{"compound": "orthorhombic CdCsSe3Tb", "space_group": "Cmcm, #63", "method": "RPBE", "formation energy [eV per atom]": -1.34}
{"compound": "monoclinic GeS3Sn", "space_group": "P2_1/c, #14", "method": "vdW-DF2", "formation energy [eV per atom]": -0.45}